Computed values

We ran DFT (PBEsol) on Cu2HgSiS2Te2 (Fmm2) and found that its formation energy from the elements is -0.23 eV atom⁻¹.